DFT results

A 2D slab of CrGeTe₃ in No. 148 (1 layer) was studied in r2SCAN+D3(BJ), where its electron effective mass equals 0.34 electron masses.
AlBeGaO₄ in No. 11 was studied in PBEsol, where its electron effective mass equals 0.40 electron masses.
A 2D slab of ordered GaSe₀.₅S₀.₅ was studied in PBE, where its electron effective mass equals 0.19 electron masses.
Within PBEsol, NaLiPtH4 in I-4m2 is found to have an electron effective mass of 0.54 electron masses.
Within r2SCAN+D3(BJ), a sheet of β-InSe in P63/mmc (1 layer) is found to have an electron effective mass of 0.20 electron masses.
Within PBE, LaLuO3 in P3m1 (remark: doubtful) is found to have an electron effective mass of 1.30 electron masses.
Within PBE, Y2TaNbO8 in P-1 (remark: doubtful) is found to have an electron effective mass of 0.68 electron masses.
A 2D slab of α-germanium selenide in No. 62 (1 layer) was studied in rVV10, where its electron effective mass equals 0.20 electron masses.
Within PBE+D3(BJ), a 2D slab of ordered ZrSe₁.₅S₀.₅ in No. 8 (1 layer) is found to have an electron effective mass of 0.36 electron masses.
Within PBE, a sheet of Sn3S2Se4 in R3 (1 layer) is found to have an electron effective mass of 0.34 electron masses.
Hf3S5Se in Cm was studied in r2SCAN+D3(BJ) (remark: doubtful), where its electron effective mass equals 0.60 electron masses.
Within PBEsol, ordered Mg₀.₂₅Zn₀.₅Cd₀.₂₅O in No. 6 is found to have an electron effective mass of 0.18 electron masses.
AlInN₃Sc in No. 9 was studied in vdW-DF-cx, where its electron effective mass equals 0.34 electron masses.
Within PBEsol, BrI₂P₃Zn₆ in No. 157 is found to have an electron effective mass of 0.18 electron masses.
Within PBEsol, O₆Si₂Sn in No. 21 is found to have an electron effective mass of 0.62 electron masses.
A 2D slab of ordered W₀.₅Mo₀.₅SSe in No. 8 (2 layers) was studied in PBE+D3(BJ) (remark: doubtful), where its electron effective mass equals 0.54 electron masses.
Within PBEsol, Cd₃HgMg₂Te₆ in No. 5 is found to have an electron effective mass of 0.08 electron masses.
ordered Ge₀.₅Sn₁.₅SiN₄ in No. 6 was studied in GLLB-SC, where its electron effective mass equals 0.27 electron masses.
CO₄Si in No. 20 was studied in PBE+D3(BJ), where its electron effective mass equals 0.81 electron masses.
Within LDA, Ga2Al3As2P3 in Cm (remark: doubtful) is found to have an electron effective mass of 0.34 electron masses.
Cd6SeSTe4 in Cm was studied in PBE (remark: doubtful: the gap is so narrow that the bands may be inverted), where its electron effective mass equals 0.05 electron masses.
MgCdZnO3 in P3m1 was studied in vdW-DF-C09, where its electron effective mass equals 0.16 electron masses.
1T-SSeSn was studied in revTPSS, where its electron effective mass equals 0.31 electron masses.
Within PBE+D3(BJ), In4TeSeS2 in Cm is found to have an electron effective mass of 0.11 electron masses.